Computed values

In₃AsSb₂ in P3̄m1 was studied in BLYP, where its electronic density of states near the Fermi level (within about 0.4 eV) equals 0.548 states/eV per atom.

RhSn₂ in Cmce was studied in LDA (remark: doubtful: the average over energy may be far from the value at the Fermi level itself, and can even change the other way), where its electronic density of states near the Fermi level (within about 0.4 eV) equals 0.387 states/eV per atom.

Within MVS, Pb3TaZr2O9 in P-3m1 (on the lattice of Pb3TaTi2O9) is found to have an electronic density of states near the Fermi level (within about 0.4 eV) of 0.273 states/eV per atom.

Within v2-sregTM, MnRuSi in Cm is found to have an electronic density of states near the Fermi level (within about 0.4 eV) of 0.362 states/eV per atom and a largest on-site spin moment of 2.308 μ_B.